With r²SCAN, we obtain for IrNiSc (Imma) an average net Bader charge per Sc atom of 1.60 e, an average net Bader charge per Ni atom of -0.30 e and an average net Bader charge per Ir atom of -1.30 e.